Calculations on Ag2SiS3 in Cmc21 with BEEF-vdW yield a calculated smallest direct gap of 1.718 eV.
Calculations on CsZnP in P-6m2 (-0.8% uniaxial strain along [1-100]) with PBEsol+D3(BJ) yield a volume of 26.0 Å³ per atom.
With DFT (r2SCAN), we obtain for HfTa$_{3}$Nb$_{2}$Ru$_{6}$ in P4mm a density of 13.10 g/cm³, a mean distance to the nearest neighbour of 2.711 Å, a lattice constant a of 3.095 Å, a lattice constant c of 20.03 Å and a mean distance from the Hf site to its 8 nearest neighbours of 2.772 Å.
With HISS, we obtain for Lu$_{2}$Co$_{3}$NiSi$_{4}$ in C222 a density of states within about 0.4 eV of the Fermi level of 0.339 states/eV per atom.
Calculations on ordered Hf$_{0.5}$Ti$_{0.5}$VSeTe$_{3}$ in P1 (on the lattice of HfTiZr2Se2Te6) with HSE06+D3(BJ) yield a density of states within about 0.4 eV of the Fermi level of 0.326 states/eV per atom, a spin polarisation near the Fermi level of 26.47 % and a largest spin moment on one atom of 1.914 μB.
Calculations on CsLaTa2O6 in Fm-3m with MACE-MPA-0 (machine-learned potential) yield a formation energy of -2.73 eV per atom.
Calculations on PtAgCu$_{2}$Al$_{6}$ in P3m1 with DFT (LDA) yield a calculated band gap of 0.00 eV.
With optB88-vdW, we obtain for AgBiS in P1 a calculated band gap of 0.00 eV.
With PET-MAD-S 1.6 (machine-learned potential), we obtain for Ba$_{4}$Sb$_{2}$S in I4/mmm a volume of 43.7 Å³ per atom.
With SOGGA, we obtain for Sn$_{3}$SeTe$_{2}$ in C2/c (-2.4% biaxial strain in the (001) plane, other dimensions held) an energy relative to the unstrained cell of 12.33 meV/atom and a mean in-plane stress, positive in tension of -2.931 GPa.
With DFT (PBEsol), we obtain for Pd$_{4}$NiCuSn$_{2}$ in Pmmm (remark: without LO-TO splitting) a highest zone-center phonon of 223 cm⁻¹.
With DFT (r2SCAN), we obtain for CoAg2CuIn2 in P3m1 a volume of 16.9 Å³ per atom.